DFT results

Calculations on the ligand transfer F* + AlCl2(CH3) → Cl* + AlFCl(CH3), which hands Cl to a top Hf atom (originally bonded to 5 F and 1 O) on amorphous HfO2 with 6.7 F per nm² (1.19 nm² cell) with ωB97M-V//r2SCAN+rVV10 (remark: not checked against measurements; one patch of a glass that a learned potential made; the surface is metastable, as it has a lower form) yield a reactant adsorption energy before reaction (negative means binding) of -2.18 eV, an energy of reaction between the separated reactants and the separated products of -0.01 eV, a ΔE_rxn (separated reactants → adsorbed products, before desorption) of -1.99 eV and an energy to desorb the gaseous product of 1.98 eV.
Calculations on the reaction SiHCl(g) + H* → SiH2Cl* (insertion in a surface bond) at a surface Si atom at a step's edge on H-terminated Si(001)-(2×1) with nonrebonded SB steps (4.73 nm² surface cell) with ωB97M-V//r2SCAN+rVV10 with a CCSD(T) cluster correction (remark: not checked against measurements) yield a reactant adsorption energy (negative if bound) of -0.60 eV and an overall reaction energy, from the separated reactants to the product of -2.25 eV.
Calculations on the reaction O-H* + RuCp2 → O-Ru(C5H5)* + CpH (first ligand exchange) on alpha-cristobalite SiO2 (101) surface, single silanol coverage 4.9 /nm² (1.63 nm² surface cell) with rev-vdW-DF2//r2SCAN+rVV10 (remark: not checked against measurements) yield a reactant adsorption energy (negative if bound) of -0.71 eV, an E(separated products) − E(separated reactants) of 2.16 eV, a reaction energy ΔE, separated reactants → separated products, at the most favorable site found of 1.94 eV, a ΔE_rxn from the separated reactants to the adsorbed products, prior to desorption of 0.40 eV and a desorption energy of the volatile product of 1.76 eV.
Calculations on the reaction SnH4(g) → SnH3* + H* (dissociative adsorption; SnH3 goes to the Ge atom and H to the Si atom) at the two atoms of one dimer (bare Si and bare Ge) on clean Si(001)-2×1 (2.36 nm² cell) with rev-vdW-DF2//r2SCAN+rVV10 (remark: not checked against measurements) yield a reactant adsorption energy (negative if bound) of -0.63 eV and an overall reaction energy, from the separated reactants to the product of -2.02 eV.
Calculations on the reaction GeH2(g) + H* → GeH3* (insertion in a surface bond) at a surface Ge atom on H-covered Ge(111) (1.25 nm² cell) with r2SCAN+rVV10 (remark: not checked against measurements) yield a reactant adsorption energy (negative if bound) of -0.88 eV and an overall reaction energy, from the separated reactants to the product of -2.41 eV.
Calculations on the ligand transfer O* + NbF5 → O-NbF4* + F*, which hands F to a top Ti atom (originally bonded to 5 O) on bare rutile TiO2(110) (1.15 nm² cell) with r2SCAN+rVV10 (remark: not checked against measurements; sensitive to the slab's thickness) yield a reactant adsorption energy before reaction (negative means binding) of -2.08 eV, a reaction energy ΔEr from the isolated reactants to the product of -2.12 eV and a reaction energy from the separated reactants to the product, at the best site found of -2.94 eV.
With r2SCAN+rVV10, we obtain for the reaction MoCl5 → MoCl4* + Cl* (dissociative adsorption) on monolayer h-BN (1.35 nm² cell) (remark: not checked against measurements) an E_ads before reaction (negative = bound) of -0.51 eV.
Calculations on the etch step CF3I(g) → CF2 (on 1 N) + F (on 1 Si) + I (on 1 Si) (CF3I breaking its C-I bond) on clean (0001)-oriented β-Si3N4 surface (1.50 nm² surface cell) with r2SCAN+rVV10 (remark: not checked against measurements; the surface is metastable, as it has a lower form) yield an E_ads of the reactant (negative if bound) of -1.23 eV and an energy of the product state with respect to the non-interacting reactants of -5.14 eV.
With RPBE//r2SCAN+rVV10, we obtain for the etch step CH2F2(g) → CH2F (on 1 O and 1 Sr) + F (on 2 Sr) (CH2F2 breaking its C-F bond) on bare tetragonal SrTiO3(001), SrO-ended (1.21 nm² cell) (remark: not checked against measurements) a reactant adsorption energy before reaction (negative means binding) of -0.08 eV and a reaction energy ΔEr from the isolated reactants to the product of -2.06 eV.
Calculations on the reaction AlMe2(OiPr) → AlMe(OiPr)* + Me* (dissociative adsorption) on clean Ir(111) (1.02 nm² surface cell) with r2SCAN+rVV10 (remark: not checked against measurements) yield a reactant adsorption energy (negative if bound) of -2.91 eV, an overall reaction energy, from the separated reactants to the product of -2.88 eV and a reaction energy at the most stable site found, from separated reactants to product of -3.09 eV.
Calculations on the reaction SiMe3(NMe2) → SiMe3* + NMe2* (dissociative adsorption) on clean Nb(110) (1.23 nm² surface cell) with r2SCAN+rVV10 (remark: not checked against measurements) yield a reactant adsorption energy (negative if bound) of -1.15 eV and an overall reaction energy, from the separated reactants to the product of -2.08 eV.
With RPBE//r2SCAN+rVV10, we obtain for the reaction H2O(g) → OH* + H* (dissociative adsorption; OH goes to the Ga atom and H to the N atom) at two bonded surface atoms (bare Ga and bare N) on GaN(11-20) surface without adsorbates (1.14 nm² surface cell) (remark: not checked against measurements) a reactant adsorption energy (negative if bound) of -0.93 eV and an overall reaction energy, from the separated reactants to the product of -1.10 eV.
With rev-vdW-DF2//r2SCAN+rVV10, we obtain for the etch step *Zr + *OH + HBr(g) → *Zr-Br + H2O(g) (HBr turning OH into H2O) on hydroxylated monoclinic ZrO2(001), with 7.5 bridging OH per nm² (1.07 nm² surface cell) (remark: not checked against measurements) an E_ads of the reactant (negative if bound) of -0.37 eV, a net energy change from isolated reactants to isolated products of 0.13 eV, a reaction energy ΔE at the most favourable site found (isolated reactants to isolated products) of 0.05 eV, a ΔE (separated reactants → adsorbed products) of -0.97 eV and an E_des of the gaseous product of 1.10 eV.
With r2SCAN+rVV10, we obtain for the ligand transfer O* + CCl4 → O-CCl3* + Cl*, which hands Cl to a top Mo atom (originally bonded to 6 O) on α-MoO3 (010), clean surface (1.29 nm² surface cell) (remark: not checked against measurements; the slab may be too thin) a reactant adsorption energy before reaction (negative means binding) of -0.29 eV and a reaction energy ΔEr from the isolated reactants to the product of 0.31 eV.
With HSE06-D3(BJ)//r2SCAN+rVV10, we obtain for the ligand transfer F* + Al(CH3)3 → CH3* + AlF(CH3)2, which hands CH3 to a top Al atom (originally bonded to 5 F) on 5-fold site of α-AlF3(01-12) (1.92 nm² surface cell) (remark: not checked against measurements) a reactant adsorption energy before reaction (negative means binding) of -1.83 eV and an energy of reaction between the separated reactants and the separated products of 0.72 eV.